Simulation summary

1. Hg2SnSiAs4 (I-4): r2SCAN with spin-orbit coupling electronic band gap (r2SCAN meta-GGA, SOC included) 0.00 eV
2. intermetallic HfMo2 (P6_3/mmc, no. 194): r2SCAN with spin-orbit coupling electronic band gap (r2SCAN meta-GGA, SOC included) 0.00 eV
3. magnesium cadmium telluride Mg2CdTe3 (Cc, no. 9): r2SCAN with spin-orbit coupling electronic band gap (r2SCAN meta-GGA, SOC included) 2.19 eV
4. intermetallic BaHgSn2 (Cmcm, no. 63): r2SCAN with spin-orbit coupling electronic band gap (r2SCAN meta-GGA, SOC included) 0.00 eV